Simulation summary

crystal & symmetry & theory & result \\
\hline
C$_6$H$_8$MnO$_4$S$_2$ & P2$_1$2$_1$2 & HSE06 & calculated smallest direct band-gap energy E$_g$,dir 4.98 eV \\
NaNi$_2$O$_{10}$P$_3$ & P2$_1$/m & r²SCAN+U & calculated smallest direct band-gap energy E$_g$,dir 4.38 eV \\
Ag$_3$I$_6$InO$_{18}$ & P$\bar{1}$ & r2SCAN & calculated smallest direct band-gap energy E$_g$,dir 2.58 eV; calculated band-gap energy (incl. SOC) 2.48 eV \\
CaGeO3 & C2/c & HSE06 & calculated smallest direct band-gap energy E$_g$,dir 5.19 eV; calculated band-gap energy (incl. SOC) 5.14 eV \\
manganese iron telluride (MnFe$_3$Te$_4$) & Cm & r2SCAN & calculated smallest direct band-gap energy E$_g$,dir 0.36 eV; calculated band-gap energy (incl. SOC) 0.22 eV \\
monoclinic C5H4AgN2O6Re & No. 14 & HSE06 & calculated smallest direct band-gap energy E$_g$,dir 2.82 eV; calculated band-gap energy (incl. SOC) 2.79 eV; calculated SOC-corrected minimum direct gap 2.79 eV \\
C$_{16}$H$_{12}$Cu$_2$HgI$_4$N$_2$S & C2/c & HSE06 & calculated smallest direct band-gap energy E$_g$,dir 2.45 eV; calculated band-gap energy (incl. SOC) 2.36 eV; calculated SOC-corrected minimum direct gap 2.36 eV \\
strontium tin iodide (Sr$_2$SnI$_6$) & C2/m & HSE06 & calculated smallest direct band-gap energy E$_g$,dir 3.18 eV; calculated band-gap energy (incl. SOC) 2.88 eV; calculated SOC-corrected minimum direct gap 3.02 eV \\